Calculated properties

formula  case  theory  vacuum work function [eV]
N3Nb2Ta  (10-10) film, approximately 7 Å in thickness, {11-20}-oriented with respect to the parent hexagonal axes  PBE  4.2
ε-Au3In(100) surface  9.4 Å thin film  WC  4.9